Within DFT-PBEsol, YbMg5Pd (space group #63) is found to have a volume of 22 A^3/atom. Ho3Tm2S6 (space group #12) was studied in DFT (r2SCAN), where its volume equals 22 A^3/atom.